First-principles data

We ran r²SCAN+SOC on MnPtGeO6 [P-31c, No. 163] and found that its magnetic anisotropy constant is 1.06 MJ/m³, its magnetic anisotropy energy is 0.58 meV per magnetic atom, its magnetic anisotropy field is 6.6 T, its magnetic hardness parameter is 2.88 and its bound on the energy product is 32 kJ/m³.

When MnSbSe4 [P2/m, No. 10] is calculated with r²SCAN+SOC, the orbital moments (spins along [0.61 0 1], Mn) is 0.025 μB and the orbital moments (spins along [2 0 −1], Mn) is 0.036 μB.

When Ir-193 Moessbauer spectrometry of Hf2IrGa [P21/m, No. 11] is calculated with r2SCAN, the quadrupole splitting (Ir) is 3.57 mm/s, the field gradient Vzz (Ir) is 23.0 ×10²¹ V/m² and the field gradient's asymmetry (Ir) is 0.23.

We ran r²SCAN+rVV10 on C12H10Cl2HgN4O2 [P2/c, No. 13] and found that its field gradient Vzz (Hg) is -36.5 ×10²¹ V/m², its field gradient's asymmetry (Hg) is 0.23, its quadrupole coupling size (Hg) is 341 MHz and its highest NQR line (Hg) is 172 MHz.

When CuHgPaTe3 [P21/m] is calculated with r²SCAN+rVV10, the quadrupole coupling size (Hg) is 19.3 MHz and the highest NQR line (Hg) is 11.1 MHz.

When L10 NiCu [P4/mmm] is calculated with r2SCAN, the Curie temperature is 76 K.

When V5Ru4Rh [P4/mmm, No. 123] is calculated with r²SCAN+SOC, the magnetic anisotropy constant is -0.076 MJ/m³ and the magnetic anisotropy energy is -0.013 meV per magnetic atom.

When Ir-193 Moessbauer spectrometry of Li3Ca2IrO6 [C2/m, No. 12] is calculated with r2SCAN, the quadrupole splitting (Ir) is 3.07 mm/s, the field gradient Vzz (Ir) is 19.8 ×10²¹ V/m² and the field gradient's asymmetry (Ir) is 0.23.

We ran r2SCAN on Au-197 Moessbauer spectrometry of V7Au [I4/mmm, No. 139] and found that its quadrupole splitting (Au) is 0.28 mm/s, its field gradient Vzz (Au) is 2.63 ×10²¹ V/m² and its field gradient's asymmetry (Au) is 0.00.

We ran r²SCAN+SOC on electrons in Na3InCl6 [P-31c] and found that its Seebeck coefficient at 300 K (doping 1e+21 per cm³) is -16 μV/K.

When non-crystalline Fe-P (19 at.% P, balance Fe) is calculated with r2SCAN (remark: a learned potential made the glass), the Young's modulus is 127.157 GPa.

When Mn on Mg's site in MgNH [P6/m] (site 6j at 0.07 0.43 0, in equilibrium with the phases into which the crystal would decompose) is calculated with r²SCAN with HSE06 band edges, the formation energy with Fermi level in mid gap is 1.10 eV.

When Au-197 Moessbauer spectrometry of ErAu4 [I4/m, No. 87] is calculated with r2SCAN, the quadrupole splitting (Au) is -0.92 mm/s, the field gradient Vzz (Au) is -8.13 ×10²¹ V/m² and the field gradient's asymmetry (Au) is 0.64.

We ran HSE06 on Se-Ge-Sb glass (12 at.% Ge and 12 at.% Sb, balance Se) (remark: a learned potential made the glass) and found that its theoretical gap without tail states is 2.271 eV.

When LaPt2Al [P63/mmc, No. 194] is calculated with r2SCAN, the field gradient Vzz (Pt) is 18.8 ×10²¹ V/m² and the field gradient's asymmetry (Pt) is 0.00.

When free carriers (electrons) in SrTiSiO5 [C2/c, No. 15] is calculated with HSE06+SOC, the highest power factor over relaxation time (300 K) is 26 ×10¹⁰ W/(m K² s), the highest power factor over relaxation time (600 K) is 48 ×10¹⁰ W/(m K² s) and the highest power factor over relaxation time (900 K) is 60 ×10¹⁰ W/(m K² s).